First-principles data

vacancy-ordered double perovskite cesium hexabromostannate
functional: DFT-PBEsol
lowest optical phonon at the zone centre (negative if imaginary): 30.67 cm⁻¹

PtZn2Al (Pmmn)
functional: PET-OMAD-S (machine-learned potential)
lowest optical phonon at the zone centre (negative if imaginary): 77.09 cm⁻¹

gamma′-Ni3Al (Pm-3m), +2% uniaxial strain along [001], other dimensions held
functional: EAM (force field)
lowest optical phonon at the zone centre (negative if imaginary): 206.3 cm⁻¹

Bi4Sb2Se3 (P-3m1), on the lattice of Bi4As2Se3
functional: DFT (LDA)
lowest optical phonon at the zone centre (negative if imaginary): 32.48 cm⁻¹

Ca2HfNbSb4 (P2/m)
functional: DFT-PBEsol
lowest optical phonon at the zone centre (negative if imaginary): 36.88 cm⁻¹

Ge6SSe3Te2 (Pmm2)
functional: SevenNet-0 (machine-learned potential)
lowest optical phonon at the zone centre (negative if imaginary): -115.7 cm⁻¹

Ca3SeC3 (Cmmm), +1% uniaxial strain along [010]
functional: hybrid DFT (HSE06)
lowest optical phonon at the zone centre (negative if imaginary): 56.43 cm⁻¹

Fe2CoPtNi2 (P4mm), -1.6% biaxial strain in the (110) plane
functional: DFT-PBEsol
lowest optical phonon at the zone centre (negative if imaginary): 80.29 cm⁻¹

Zn6ZrO8 (Fm-3m)
functional: r2SCAN+D3(BJ)
lowest optical phonon at the zone centre (negative if imaginary): 49.68 cm⁻¹
mean electronic relative permittivity: 4.560
long-wavelength refractive index (mean over directions): 2.135
birefringence (extraordinary less ordinary index): 0.000

Ba2CuAgN (P4/mmm)
functional: DFT-PBEsol
lowest optical phonon at the zone centre (negative if imaginary): 42.27 cm⁻¹

GaAl4N2P3 (I-4m2), +1.6% biaxial strain in the (001) plane
functional: DFT-PBEsol
lowest optical phonon at the zone centre (negative if imaginary): 89.94 cm⁻¹

copper selenophosphate (P-43m), +1% biaxial strain in the (001) plane
functional: DFT-PBEsol
lowest optical phonon at the zone centre (negative if imaginary): 58.24 cm⁻¹

Sr4Zn (Pm-3m), on the lattice of Sr4Ag
functional: hybrid DFT (HSE06)
lowest optical phonon at the zone centre (negative if imaginary): 36.63 cm⁻¹

SrLa2Hg3 (P4/mmm)
functional: HSEsol
lowest optical phonon at the zone centre (negative if imaginary): 42.35 cm⁻¹

NbWS3Te (P3m1)
functional: HSE06+D3(BJ)
lowest optical phonon at the zone centre (negative if imaginary): 35.83 cm⁻¹

Ti3Ir2NiZnAl2 (Amm2)
functional: MACE-MPA-0 (machine-learned potential)
lowest optical phonon at the zone centre (negative if imaginary): 65.83 cm⁻¹